DFT results

- monoclinic ordered PdSe1.5S0.5 [P21], (001) plane strained biaxially by +2%: WC electronic DOS in a window of about ±0.4 eV centered on the Fermi energy 0.354 states/eV per atom
- VMo2NbO8 [Pmmm], at 3 GPa: PBEsol (remark: doubtful) electronic DOS in a window of about ±0.4 eV centered on the Fermi energy 0.555 states/eV per atom
- Pt2GeSi [Pm]: PBE electronic DOS in a window of about ±0.4 eV centered on the Fermi energy 0.258 states/eV per atom
- monoclinic NbMo3Se8 [Pm]: PBE+D3(BJ) electronic DOS in a window of about ±0.4 eV centered on the Fermi energy 0.350 states/eV per atom